a-InGaZnO₄ obtained at a quenching rate of 270 K ps⁻¹, O atom (neighbours Zn at 1.93 Å (which has 4 O), In at 2.09 Å (4 O), In at 2.13 Å (5 O); 2.8 Å from the defect) at an O vacancy (charge +1; the missing O was bonded to 2 In and 1 Ga; nearest metals Ga at 2.0 Å, In at 2.3 Å, In at 2.6 Å, Zn at 2.8 Å and In at 3.1 Å)
functional: HSE06 on r2SCAN geometries
remark: a learned potential made the glass; this form is never the stable one in HSE06
s-orbital spin population in the atom's PAW sphere: 0.006 electrons
on-site p spin magnetisation within the PAW radius: 0.037 electrons